First-principles data

A Zn atom (neighbours O at 1.91, 1.99 and 1.99 Å; nearest metal Zn at 2.79 Å; 2.22 Å from the defect) at an O vacancy (charge +1; the missing O was bonded to 3 In and 1 Zn; nearest metals In at 1.9 Å, Zn at 2.2 Å, In at 2.5 Å, In at 2.8 Å and In at 2.9 Å) in underdense amorphous InGaZnO4 of density 5.53 g/cm³ was studied in DFT (r2SCAN) (remark: a learned potential made the glass; this form is never the stable one in HSE06), where its spin-up minus spin-down s-electron count in the atomic PAW sphere equals 0.038 electrons, its p spin population ρp inside the atom's PAW sphere equals 0.041 electrons and its d component of the site-projected spin magnetisation (PAW sphere) equals 0.015 electrons.
A Zn atom (neighbours O at 1.95, 2.11, 2.15, 2.26 and 2.38 Å; H at 1.76 Å; nearest metal Ga at 3.08 Å; 1.76 Å from the defect) at interstitial H (charge 0; as H on metal; nearest metals Zn at 1.8 Å, Ga at 2.6 Å, Ga at 2.7 Å, Ga at 2.9 Å and Zn at 3.1 Å) in amorphous indium gallium zinc oxide with an atomic ratio of In:Ga:Zn = 2:3:1 was studied in LAK on r2SCAN geometries (remark: a learned potential made the glass; this form is never the stable one in HSE06), where its spin-up minus spin-down s-electron count in the atomic PAW sphere equals 0.006 electrons, its p spin population ρp inside the atom's PAW sphere equals 0.017 electrons and its d component of the site-projected spin magnetisation (PAW sphere) equals 0.045 electrons.
An In atom (neighbours O at 2.13, 2.14, 2.15, 2.21, 2.23 and 2.40 Å; nearest metal Zn at 3.01 Å; 3.5 Å from the defect) at an O vacancy (charge +1; the missing O was bonded to 3 In; nearest metals In at 1.9 Å, In at 2.1 Å, In at 2.7 Å, Zn at 3.0 Å and Zn at 3.3 Å) in amorphous In-Zn oxide (In:Zn = 1:1) was studied in LAK on r2SCAN geometries (remark: a learned potential made the glass; this form is never the stable one in HSE06), where its spin-up minus spin-down s-electron count in the atomic PAW sphere equals -0.001 electrons, its p spin population ρp inside the atom's PAW sphere equals -0.002 electrons and its d component of the site-projected spin magnetisation (PAW sphere) equals 0.000 electrons.
A Ga atom (neighbours O at 1.82, 1.83, 1.87 and 1.91 Å; nearest metal Zn at 3.02 Å; 5.03 Å from the defect) at an O vacancy (charge +1; the missing O was bonded to 1 Ga and 2 Zn; nearest metals Ga at 1.7 Å, Zn at 1.9 Å, Zn at 2.3 Å, Ga at 3.0 Å and Ga at 3.5 Å) in amorphous Ga-Zn-O with Ga:Zn = 1:2 was studied in LAK on r2SCAN geometries (remark: a learned potential made the glass; this form is never the stable one in HSE06), where its spin-up minus spin-down s-electron count in the atomic PAW sphere equals 0.002 electrons, its p spin population ρp inside the atom's PAW sphere equals 0.002 electrons and its d component of the site-projected spin magnetisation (PAW sphere) equals 0.001 electrons.
An In atom (neighbours O at 2.07, 2.13, 2.17, 2.17, 2.46 and 2.61 Å; nearest metal In at 3.27 Å; 4.53 Å from the defect) at interstitial H (charge 0; as H on metal; nearest metals Zn at 1.7 Å, Zn at 1.8 Å, Zn at 3.0 Å, In at 3.6 Å and In at 3.7 Å) in amorphous indium gallium zinc oxide with an atomic ratio of In:Ga:Zn = 3:1:2 was studied in LAK on r2SCAN geometries (remark: a learned potential made the glass; the structure isn't a minimum in HSE06; this form is never the stable one in HSE06), where its spin-up minus spin-down s-electron count in the atomic PAW sphere equals -0.002 electrons, its p spin population ρp inside the atom's PAW sphere equals -0.001 electrons and its d component of the site-projected spin magnetisation (PAW sphere) equals 0.001 electrons.
An O atom (neighbours Ga at 1.84 Å (which has 3 O), Ga at 1.87 Å (4 O), Ga at 1.94 Å (5 O); 2.93 Å from the defect) at an O vacancy holding one H (charge 0; as H on metal; the missing O was bonded to 2 Ga and 1 Zn; nearest metals Ga at 1.7 Å, Ga at 1.8 Å, Zn at 2.4 Å, Ga at 2.9 Å and Ga at 3.1 Å) in amorphous Ga-Zn-O with Ga:Zn = 5:1 was studied in DFT (r2SCAN) (remark: a learned potential made the glass; this form is never the stable one in HSE06), where its spin-up minus spin-down s-electron count in the atomic PAW sphere equals 0.005 electrons and its p spin population ρp inside the atom's PAW sphere equals 0.057 electrons.
Within HSE06 on r2SCAN geometries, a Ga atom (neighbours O at 1.83, 1.85, 1.85 and 1.87 Å; nearest metal In at 2.86 Å; 3.19 Å from the defect) at interstitial H (charge 0; as H on metal; nearest metals Zn at 1.7 Å, Zn at 1.8 Å, Ga at 3.1 Å, Ga at 3.2 Å and Zn at 3.7 Å) in amorphous indium gallium zinc oxide with an atomic ratio of In:Ga:Zn = 1:1:4 (remark: a learned potential made the glass; the structure isn't a minimum in HSE06; this form is never the stable one in HSE06) is found to have a spin-up minus spin-down s-electron count in the atomic PAW sphere of -0.002 electrons, a p spin population ρp inside the atom's PAW sphere of -0.003 electrons and a d component of the site-projected spin magnetisation (PAW sphere) of 0.003 electrons.
A Ga atom (neighbours O at 1.84, 1.85 and 1.93 Å; nearest metal Ga at 2.99 Å; 1.6 Å from the defect) with the most spin in its sphere at an O vacancy (charge +1; the missing O was bonded to 1 In, 1 Ga and 1 Zn; nearest metals Ga at 1.6 Å, In at 2.0 Å, Zn at 2.4 Å, Zn at 3.2 Å and Zn at 3.3 Å) in amorphous indium gallium zinc oxide with an atomic ratio of In:Ga:Zn = 1:1:2 was studied in LAK on r2SCAN geometries (remark: a learned potential made the glass; this form is never the stable one in HSE06), where its spin-up minus spin-down s-electron count in the atomic PAW sphere equals 0.099 electrons, its p spin population ρp inside the atom's PAW sphere equals 0.100 electrons and its d component of the site-projected spin magnetisation (PAW sphere) equals 0.003 electrons.